Calculated properties

1. Sn diffusion along the coincidence interface of Cu(111) with bcc Ta(110), surface cell ratio 14:10, misorientation 10.2°, Ta strain ε1 = 3.1%, ε2 = -2.7%: DFT-r2SCAN (remark: this method missed its lab check; an idealized interface; may depend on the cell's width) migration barrier of the pair of substitutional Sn and a vacancy on Cu sites (along [-101]) 1.36 eV, migration barrier of the pair of substitutional Sn and a vacancy on Cu sites (along [1-21]) 1.36 eV